Calculated properties

ZrTi3N4 in C2/m, -1.5% uniaxial strain along [001] by PET-MAD-S 1.6 (machine-learned potential) → V/N 10.2 Å3/atom
silver bifluoride in R-3m, P = 12 GPa by PET-MAD-S 1.6 (machine-learned potential) → V/N 10.0 Å3/atom